Simulation summary

Compound & System & Method & Remark & log₁₀ of the uptake selectivity ratio, TiN(100) over SiO$_{2}$, at 150 °C \\
\hline
bare TiN(100) surface versus an amorphous SiO$_{2}$ surface with 4.1 OH per nm² & initial uptake of tricarbonyl(trimethylenemethane)ruthenium after the inhibitor butanal (100 Pa; a layer with a one-molecule gap in each cell wherever it stays), precursor partial pressure 10 Pa & transition-state theory on optB88-vdW//r2SCAN+rVV10 (no better than guessing on published processes) & r2SCAN+rVV10 missed its lab check on sticking probabilities; first steps on ideal surfaces, not a film's selectivity; one patch of a glass that a learned potential made; the reference surface relaxed to a lower form; the slab has a lower form; this approach missed its lab check on selectivity; uptake on TiN(100) is rough & -21.2 \\